Simulation summary

crystal; space group; case; theory; remark; result
amorphous Ga-Zn-O with Ga:Zn = 5:1; -; "Ga atom (neighbours O at 1.91, 1.92, 2.00 and 2.02 Å; nearest metal Ga at 2.87 Å; 1.79 Å from the defect) with the most spin in its sphere at an O vacancy (charge +1; the missing O was bonded to 2 Ga and 1 Zn; nearest metals Ga at 1.8 Å, Ga at 2.1 Å, Zn at 2.4 Å, Ga at 2.8 Å and Ga at 3.2 Å)"; r²SCAN; "a learned potential made the glass; this form is never the stable one in HSE06"; "site-projected s spin magnetisation (PAW sphere) 0.123 electrons; p spin population ρp inside the atom's PAW sphere 0.067 electrons; spin-up minus spin-down d occupation in the atom's PAW sphere 0.005 electrons"
wurtzite AlN with Sr on 4.17% of the cation sites and Si on 4.17% of the cation sites; -; stress-free, one quasi-random Al44Sr2Si2N48 cell; r2SCAN+rVV10; -; "static dielectric tensor component ε11 = ε22 at constant strain (3 ∥ c) 8.19; κ33 (static, fixed strain) 10.31"
Mo(110) (clean surface); -; butyltrihydroxysilane adsorbed, simulation cell cross-section 1.12 nm²; optB88-vdW//r2SCAN+rVV10; not checked against measurements; energy of molecular adsorption, with negative values meaning bound -1.74 eV
α-AlF3; R-3c, rhombohedral; interstitial Cu; DD-RSH-CAM; "a lower state may be missing; less sure for a partly filled d or f shell; the carriers may be the host's own; a charge may not be stable; the host's gap may be too wide; this method missed its lab check"; "(+3/+2) thermodynamic transition level above the valence band edge 1.64 eV; (+3/+2) thermodynamic transition level below the conduction band edge 13.88 eV"
Ir; Fm-3m, cubic; [011] step on the (100) surface, vicinal model: unreconstructed (11 -1 1), single-height steps, terrace width = 14.9 Å; LDA on rescaled PBEsol geometries; such dipoles came out smaller than the few measured ones; dipole moment per step-edge period μ_step (positive for a work function decrease) 0.101 D
4H-SiC; P63mc; interstitial Ta, in its lowest form at each charge; HSE; not checked against measurements; "(+2/+1) thermodynamic transition level above the valence band edge 1.62 eV; rate of change with pressure of ET − EV for the (+2/+1) level 1 meV/GPa; d[EC − ε(+2/+1)]/dP 1 meV/GPa"
a-InGaZnO4 obtained at a quenching rate of 270 K ps⁻¹; -; O atom (bonded to 1 In, 1 Ga and 2 Zn at 1.93 to 2.19 Å), quenched sample no. 6, free of defects; r2SCAN with semicore states; "such values missed their lab check; a learned potential made the glass"; C_Q (e²qQ/h) of ¹⁷O -2.87 MHz
amorphous HfO2/amorphous InGa3Zn2O8 heterostructure; -; "O atom (bonded to 1 Ga at 1.86 Å, 1 Zn at 1.99 Å and 2 In at 2.32 to 2.37 Å; 3.1 Å from the defect's centre; 3.1 Å into the amorphous InGa3Zn2O8 from the interface) at C on O's site with added H (charge +3; 0.7 Å into the amorphous InGa3Zn2O8 from the interface) in a stack"; PBEsol ΔSCF on HSE06 geometries; "atoms' shifts narrowly missed their lab check; one small model of the interface; includes a wider rearrangement of the stack; atoms move off their sites; a lower structure may be missing"; "ΔBE(O 1s) vs. the interior mean of defect-free amorphous InGa3Zn2O8 0.41 eV; initial-state O 1s CLS vs. the mean line of the defect-free a-InGa3Zn2O8 interior 0.69 eV; final-state contribution to the O 1s core-level shift relative to the mean line inside defect-free amorphous InGa3Zn2O8 -0.28 eV"
gas-phase reaction Ti(OtBu)4 + SiH4 → TiH(OtBu)3 + SiH3(OtBu); -; -; r2SCAN-D4//PBE0-D3(BJ); not checked against measurements; reaction enthalpy at 298 K 82.1 kJ mol⁻¹
gaseous SnF2I; -; name: difluoroiodotin; ωB97M-V//ωB97X-D3(BJ); "not checked against measurements; probably a little low, as the bonds to iodine come out too short"; "vertical first electron affinity 3.33 eV; first VDE of the corresponding monoanion 4.25 eV"
hydroxylated α-cristobalite SiO2(101) with 4.9 single silanols per nm²; -; "reaction O-SiMe3* + H2O2 → O-SiMe2(OMe)* + H2O (oxidant's insertion; following O-H* + SiMe3(NMe2) → O-SiMe3* + HNMe2; the grafted Si is bonded to one O of the surface), periodic surface cell, 1.63 nm²"; r2SCAN+rVV10; -; "Si-O bond length of the newly formed bond in the product 1.63 Å; C-O bond length of the newly formed bond in the product 1.42 Å"
cleavage of the TaO–H bond in gas-phase Ta(O)H; -; -; CCSD(T)//ωB97X-D3(BJ); "not checked against measurements; a ground state's spin is unsure"; bond dissociation energy (BDE) at 0 K 2.36 eV